Computed values

[vdW-DF] intermetallic IrRh2Pt12 (I4/m) (remark: doubtful: it includes the strain energy of another functional's geometry): energy of mixing from RhPt4 and IrPt4 in the I4/m structure = -0.923 meV/atom